HISS + transition-state theory with a kT/h prefactor run on a regular Hf-O bond near the interface of amorphous HfO2 on amorphous In3GaZn2O8, 1.7 Å into the amorphous HfO2 from interface 2, total charge 0, reaction: Hf-O + H2 → Hf-H + H-O (remark: one path at one site in one model; not checked against measurements) finished: log10 of the forward rate constant (s⁻¹) from the ZPE-corrected barrier at 125 °C = -3.4, log10 of the forward rate constant (s⁻¹) from the ZPE-corrected barrier at 400 °C = 3.5, base-10 logarithm of the reverse rate constant (s⁻¹) including zero-point energy at 125 °C = 5.8, base-10 logarithm of the reverse rate constant (s⁻¹) including zero-point energy at 400 °C = 9.0
r2SCAN + transition-state theory with a kT/h prefactor run on ordinary bond between two As atoms in the near-interface region of Al2O3 on (001)-oriented, As-terminated In0.5Ga0.5As, 1.2 Å into the In0.5Ga0.5As from interface 1, the upper As-terminated (001) face of In0.5Ga0.5As against Al2O3, total charge 0, reaction: among the atoms of As-As + H2, a step that breaks As-As and H-H and forms As-H and As-H (remark: one path at one site in one model; a more direct path may be much lower; not checked against measurements) finished: log10 of the forward rate constant (s⁻¹) from the ZPE-corrected barrier at 125 °C = 0.9, log10 of the forward rate constant (s⁻¹) from the ZPE-corrected barrier at 400 °C = 6.1, base-10 logarithm of the reverse rate constant (s⁻¹) including zero-point energy at 125 °C = 5.7, base-10 logarithm of the reverse rate constant (s⁻¹) including zero-point energy at 400 °C = 8.9
r2SCAN + transition-state theory with a kT/h prefactor run on a C dangling bond (backed by three Si, a C adatom on the hollow site) near the interface of SiO2 on the polar faces of 4H-SiC (model 4), 0.5 Å into the amorphous SiO2 from interface 1, the Si face, (0001), of 4H-SiC against SiO2, total charge 0, reaction: C• + H2 → C-H + H (remark: one path at one site in one model; the released atom ends up bonded, not free; the same calculation in HSE06 missed its lab check) finished: log10 of the forward rate constant (s⁻¹) from the ZPE-corrected barrier at 125 °C = 8.5, log10 of the forward rate constant (s⁻¹) from the ZPE-corrected barrier at 400 °C = 10.5, base-10 logarithm of the reverse rate constant (s⁻¹) including zero-point energy at 125 °C = -17.7, base-10 logarithm of the reverse rate constant (s⁻¹) including zero-point energy at 400 °C = -4.9
RPBE + transition-state theory with a kT/h prefactor run on a Si dangling bond (backed by two O and one Si) near the interface of SiO2 on Si(001) (model 2), 0.9 Å into the amorphous SiO2 from interface 1, total charge 0, reaction: Si-H → H in one of that atom's back bonds (remark: one path at one site in one model; the bonds that change differ from those named; the same calculation in HSE06 missed its lab check) finished: log10 of the forward rate constant (s⁻¹) from the ZPE-corrected barrier at 125 °C = -16.5, log10 of the forward rate constant (s⁻¹) from the ZPE-corrected barrier at 400 °C = -4.3, base-10 logarithm of the reverse rate constant (s⁻¹) including zero-point energy at 125 °C = -1.0, base-10 logarithm of the reverse rate constant (s⁻¹) including zero-point energy at 400 °C = 4.9
HISS + transition-state theory with a kT/h prefactor run on Si2N2O on (001) silicon, Si dangling bond (backed by three Si, a centre of the Pb family) near the interface, 0.8 Å into the Si from interface 1, total charge +1, reaction: among the atoms of Si-H + H in a bond of the channel, a step that breaks Si-H and forms Si-Si and H-H (remark: one path at one site in one model; a more direct path may be much lower; the H2 is bound to the site; the same calculation in HSE06 missed its lab check) finished: log10 of the forward rate constant (s⁻¹) from the ZPE-corrected barrier at 125 °C = -3.0, log10 of the forward rate constant (s⁻¹) from the ZPE-corrected barrier at 400 °C = 3.8, base-10 logarithm of the reverse rate constant (s⁻¹) including zero-point energy at 125 °C = 5.7, base-10 logarithm of the reverse rate constant (s⁻¹) including zero-point energy at 400 °C = 8.9
HSE06 + transition-state theory with a kT/h prefactor run on a regular Hf-O bond near the interface of HfO2/nitrided SiO2 on Si(001), 1.1 Å into the amorphous SiO2 from interface 2, the first interface of SiO2 with HfO2, total charge 0, reaction: Hf-O + H2O → Hf-OH + H-O (remark: one path at one site in one model; no saddle lies above both ends; not checked against measurements) finished: log10 of the forward rate constant (s⁻¹) from the ZPE-corrected barrier at 125 °C = -14.6, log10 of the forward rate constant (s⁻¹) from the ZPE-corrected barrier at 400 °C = -3.1
HSE06 + transition-state theory with a kT/h prefactor run on near-interfacial V_O in an amorphous HfO2/In2O3 bilayer, both layers amorphous, 2.4 Å into the amorphous In2O3 from interface 1, total charge +2, reaction: H in the O vacancy + H on a nearby anion → the vacancy + H2 (remark: one path at one site in one model; an end point may not be fully relaxed; may include a change elsewhere in the stack; the reactants have a lower arrangement; not checked against measurements) finished: log10 of the forward rate constant (s⁻¹) from the ZPE-corrected barrier at 125 °C = -3.3, log10 of the forward rate constant (s⁻¹) from the ZPE-corrected barrier at 400 °C = 3.6
r2SCAN + transition-state theory with a kT/h prefactor run on regular Ga-O bond near the a-Al2O3/a-InGa3Zn2O8 interface, 0.9 Å into the amorphous InGa3Zn2O8 from interface 2, total charge 0, reaction: Ga-O + H2 → Ga-H + H-O (remark: one path at one site in one model; not checked against measurements) finished: log10 of the forward rate constant (s⁻¹) from the ZPE-corrected barrier at 125 °C = 0.8, log10 of the forward rate constant (s⁻¹) from the ZPE-corrected barrier at 400 °C = 6.0, base-10 logarithm of the reverse rate constant (s⁻¹) including zero-point energy at 125 °C = 10.6, base-10 logarithm of the reverse rate constant (s⁻¹) including zero-point energy at 400 °C = 11.8
HISS + transition-state theory with a kT/h prefactor run on a regular Si-O bond near the interface of amorphous SiO2 on amorphous InGaZnO4 (model 2), 0.8 Å into the amorphous SiO2 from interface 2, total charge 0, reaction: Si-O + H2O → Si-OH + H-O (remark: one path at one site in one model; an end point may not be fully relaxed; more than one step, with one saddle converged; not checked against measurements) finished: log10 of the forward rate constant (s⁻¹) from the ZPE-corrected barrier at 125 °C = -3.8, log10 of the forward rate constant (s⁻¹) from the ZPE-corrected barrier at 400 °C = 3.3
HSE06 + transition-state theory with a kT/h prefactor run on Si DB with N_2O backbonding near the Si4O5N2/Si(001) interface, 1.9 Å into the amorphous Si4O5N2 from interface 1, total charge 0, reaction: Si-H + HF → Si-F + H2 (remark: one path at one site in one model; not checked against measurements) finished: log10 of the forward rate constant (s⁻¹) from the ZPE-corrected barrier at 125 °C = -7.7, log10 of the forward rate constant (s⁻¹) from the ZPE-corrected barrier at 400 °C = 0.9, base-10 logarithm of the reverse rate constant (s⁻¹) including zero-point energy at 125 °C = -22.1, base-10 logarithm of the reverse rate constant (s⁻¹) including zero-point energy at 400 °C = -7.6
HISS + transition-state theory with a kT/h prefactor run on near-interfacial V_O in an amorphous HfO2/SiO2 bilayer, both layers amorphous, 0.8 Å into the amorphous SiO2 from interface 1, total charge +1, reaction: H in the O vacancy → the vacancy + H on a nearby anion (remark: one path at one site in one model; not checked against measurements) finished: log10 of the forward rate constant (s⁻¹) from the ZPE-corrected barrier at 125 °C = -2.0, log10 of the forward rate constant (s⁻¹) from the ZPE-corrected barrier at 400 °C = 4.3, base-10 logarithm of the reverse rate constant (s⁻¹) including zero-point energy at 125 °C = -9.5, base-10 logarithm of the reverse rate constant (s⁻¹) including zero-point energy at 400 °C = -0.1
HSE06 + transition-state theory with a kT/h prefactor run on an O vacancy near the interface of orthorhombic Hf0.5Zr0.5O2(100) on amorphous SiO2, 0.7 Å into the orthorhombic Hf0.5Zr0.5O2 from interface 1, total charge +1, reaction: H in the O vacancy → the vacancy + H on a nearby anion (remark: one path at one site in one model; not checked against measurements) finished: log10 of the forward rate constant (s⁻¹) from the ZPE-corrected barrier at 125 °C = -25.3, log10 of the forward rate constant (s⁻¹) from the ZPE-corrected barrier at 400 °C = -9.5, base-10 logarithm of the reverse rate constant (s⁻¹) including zero-point energy at 125 °C = 8.6, base-10 logarithm of the reverse rate constant (s⁻¹) including zero-point energy at 400 °C = 10.6
r2SCAN + transition-state theory with a kT/h prefactor run on regular Ga-O bond near the a-HfO2/a-InGaZnO4 interface, 1.4 Å into the amorphous InGaZnO4 from interface 2, total charge 0, reaction: among the atoms of Ga-O + H2, a step that breaks Ga-O and H-H and forms Ga-O, In-H, Zn-O and O-H (remark: one path at one site in one model; a more direct path may be much lower; not checked against measurements) finished: log10 of the forward rate constant (s⁻¹) from the ZPE-corrected barrier at 125 °C = 2.4, log10 of the forward rate constant (s⁻¹) from the ZPE-corrected barrier at 400 °C = 6.9, base-10 logarithm of the reverse rate constant (s⁻¹) including zero-point energy at 125 °C = 1.7, base-10 logarithm of the reverse rate constant (s⁻¹) including zero-point energy at 400 °C = 6.5
r2SCAN+rVV10 + transition-state theory with a kT/h prefactor run on DB_Si (Ge2Si back-bond configuration) near the Si0.75Ge0.25(001)/SiO2/HfO2 interface (Si0.75Ge0.25 at the in-plane lattice constant of Si), 0.6 Å into the Si0.75Ge0.25 from interface 4, the lower (001) face of Si0.75Ge0.25 against SiO2, total charge 0, reaction: Si-H + H′2 → Si-H′ + HH′ (remark: one path at one site in one model; the same calculation in HSE06 missed its lab check) finished: log10 of the forward rate constant (s⁻¹) from the ZPE-corrected barrier at 125 °C = -19.7, log10 of the forward rate constant (s⁻¹) from the ZPE-corrected barrier at 400 °C = -6.2, base-10 logarithm of the reverse rate constant (s⁻¹) including zero-point energy at 125 °C = -19.7, base-10 logarithm of the reverse rate constant (s⁻¹) including zero-point energy at 400 °C = -6.2
HSE06 + transition-state theory with a kT/h prefactor run on oxygen vacancy (V_O) close to the interface of ZnO(11-20) with amorphous Al2O3, 0.5 Å into the amorphous Al2O3 from interface 1, total charge +2, reaction: H in the O vacancy + H on a nearby anion → the vacancy + H2 (remark: one path at one site in one model; not checked against measurements) finished: log10 of the forward rate constant (s⁻¹) from the ZPE-corrected barrier at 125 °C = 4.3, log10 of the forward rate constant (s⁻¹) from the ZPE-corrected barrier at 400 °C = 8.1
r2SCAN + transition-state theory with a kT/h prefactor run on oxygen atom at a regular site near the amorphous Al2O3/amorphous In3GaZn2O8 interface, 1.4 Å into the amorphous Al2O3 from interface 2, total charge +1, reaction: O-H → H on another O, sought towards the channel's middle (remark: one path at one site in one model; may include a change elsewhere in the stack; not checked against measurements) finished: log10 of the forward rate constant (s⁻¹) from the ZPE-corrected barrier at 125 °C = 4.2, log10 of the forward rate constant (s⁻¹) from the ZPE-corrected barrier at 400 °C = 8.0, base-10 logarithm of the reverse rate constant (s⁻¹) including zero-point energy at 125 °C = -12.4, base-10 logarithm of the reverse rate constant (s⁻¹) including zero-point energy at 400 °C = -1.8